First-principles data

- C15 LaNi2, +1% biaxial strain in the (111) plane: PBE density of states within about 0.2 eV of the Fermi level 0.587 states/eV per atom, energy relative to the unstrained cell 1.448 meV/atom, mean in-plane stress, positive in tension 1.366 GPa
- Nb1 S1 Te1 (space group P-6m2, hexagonal): r2SCAN density of states within about 0.2 eV of the Fermi level 1.143 states/eV per atom
- Hf1 N2 Ti1 (space group P4/mmm, tetragonal), at 10 GPa: r2SCAN+rVV10 density of states within about 0.2 eV of the Fermi level 0.367 states/eV per atom, mean Fermi velocity 8.086 10⁵ m/s
- β-Sn (space group I41/amd), +2% biaxial strain in the (001) plane: PW91 density of states within about 0.2 eV of the Fermi level 0.531 states/eV per atom, mean Fermi velocity 12.10 10⁵ m/s, energy relative to the unstrained cell 7.002 meV/atom, mean in-plane stress, positive in tension 1.773 GPa
- Sr2BiTaO6 (space group P4/mmm): r2SCAN density of states within about 0.2 eV of the Fermi level 0.096 states/eV per atom
- Pt6GeSi (space group P4/mmm), at 1.5 GPa: LAK density of states within about 0.2 eV of the Fermi level 0.337 states/eV per atom
- Heusler Ni2MnSn (space group Fm-3m, cubic): PBE density of states within about 0.2 eV of the Fermi level 0.652 states/eV per atom, mean Fermi velocity 4.485 10⁵ m/s, spin polarisation near the Fermi level -26.78 %, largest spin moment on one atom 3.560 μB
- Al3 O6 Ti1 (space group R3, rhombohedral): r2SCAN density of states within about 0.2 eV of the Fermi level 0.431 states/eV per atom, spin polarisation near the Fermi level 100 %, largest spin moment on one atom 0.912 μB